Calculated properties

rock salt indium(III) arsenide in #225, (110) facet, top layer half a layer of InAs, then InAs; r2SCAN; change in distance of the outermost As atoms from the slab midplane on relaxation: -0.05 Å; change in distance of the outermost In atoms from the slab midplane on relaxation: -0.27 Å
ScSnO2 in R-3m, (01-12) surface, ending in O over ScSn; r2SCAN; change in distance of the outermost O atoms from the slab midplane on relaxation: -0.15 Å
Na2Pd(NO3)4 in P21/c, (010) surface, ending in half a plane of O over N, 2 O, half a plane of O, O, N, Na, O, Pd, O, Na, N, O, 2 O, 2 O, N, N, 2 O, 2 O and O; r2SCAN; change in distance of the outermost O atoms from the slab midplane on relaxation: -0.10 Å
Ba₂As₂S₅ in #29, (100) facet, top layer S (out of AsS), then As (out of AsS) and S; r2SCAN+rVV10; change in distance of the outermost S atoms from the slab midplane on relaxation: 0.05 Å
In₂Pt₈As in #123, (001) facet, top layer half a layer of As, then 2 Pt; r2SCAN; change in distance of the outermost As atoms from the slab midplane on relaxation: -0.28 Å
Ti₃Cu₂O₈ in #12, (111) facet, top layer O, then CuTiO₂; r2SCAN; change in distance of the outermost O atoms from the slab midplane on relaxation: 0.03 Å
L12 SnNi₃, (111) facet, top layer SnNi3, then SnNi3; r2SCAN; change in distance of the outermost Sn atoms from the slab midplane on relaxation: 0.22 Å; change in distance of the outermost Ni atoms from the slab midplane on relaxation: -0.11 Å
Al₇Sr₈ in #198, (100) facet, top layer Sr, then Sr and 2 Sr; r2SCAN; change in distance of the outermost Sr atoms from the slab midplane on relaxation: -0.31 Å
Fe₅O₇ in #12, (101) facet, top layer O, then O, O and Fe; r2SCAN; change in distance of the outermost O atoms from the slab midplane on relaxation: -0.25 Å
SnMgNd in #139, (001) facet, top layer Nd, then Sn; r2SCAN; change in distance of the outermost Nd atoms from the slab midplane on relaxation: -0.09 Å
Cu3SbS4 in Pmn21, (010) surface, ending in CuSbS over S; r2SCAN; change in distance of the outermost S atoms from the slab midplane on relaxation: -0.19 Å; change in distance of the outermost Sb atoms from the slab midplane on relaxation: 0.29 Å; change in distance of the outermost Cu atoms from the slab midplane on relaxation: -0.63 Å
full-Heusler InTiNi₂, (100) facet, top layer half a layer of Ni, then TiIn; r2SCAN; change in distance of the outermost Ni atoms from the slab midplane on relaxation: -0.20 Å
B1 silver(I) chloride, (100) facet, top layer AgCl, then AgCl; r2SCAN; change in distance of the outermost Ag atoms from the slab midplane on relaxation: -0.06 Å; change in distance of the outermost Cl atoms from the slab midplane on relaxation: 0.12 Å
GdGa in Cmcm, (010) surface, ending in Gd over Ga; r2SCAN; change in distance of the outermost Gd atoms from the slab midplane on relaxation: -0.14 Å
CaMg5Se6 in C2/m, (11-1) surface, ending in Se over 2 Mg; r2SCAN; change in distance of the outermost Se atoms from the slab midplane on relaxation: 0.09 Å
CuYCaSe₂S in #63, (011) facet, top layer Cu, then Se; r2SCAN; change in distance of the outermost Cu atoms from the slab midplane on relaxation: -0.33 Å
NiAs-type MnSb in P63/mmc, (0001) surface, ending in half a plane of Sb over Mn; r2SCAN; change in distance of the outermost Sb atoms from the slab midplane on relaxation: 0.08 Å
Ca5GeSe6 in C2/m, (111) surface, ending in Ca2Se2 over CaGeSe2; r2SCAN+rVV10; change in distance of the outermost Se atoms from the slab midplane on relaxation: 0.02 Å; change in distance of the outermost Ca atoms from the slab midplane on relaxation: -0.18 Å
WMnO₃ in #148, (0001) facet, top layer Mn, then 3 O; r2SCAN+U; change in distance of the outermost Mn atoms from the slab midplane on relaxation: -0.41 Å
alpha-cobalt(II) dicyanamide, (010) facet, top layer N, then 2 C; r2SCAN; change in distance of the outermost N atoms from the slab midplane on relaxation: -0.42 Å
Pr4NS3Cl3 in P63mc, (10-10) surface, ending in S over 2 Cl; r2SCAN; change in distance of the outermost S atoms from the slab midplane on relaxation: 0.01 Å
NZP-type BaZr₄P₆O₂₄, (0001) facet, top layer Zr, then 3 O; r2SCAN; change in distance of the outermost Zr atoms from the slab midplane on relaxation: -1.65 Å
AlZn₂Ni₅ in #139, (114) facet, top layer AlZn2Ni5, then AlZn2Ni5; r2SCAN; change in distance of the outermost Zn atoms from the slab midplane on relaxation: 0.24 Å; change in distance of the outermost Al atoms from the slab midplane on relaxation: 0.03 Å
α-zinc pyrovanadate, (001) facet, top layer Zn, then O; r2SCAN; change in distance of the outermost Zn atoms from the slab midplane on relaxation: -0.77 Å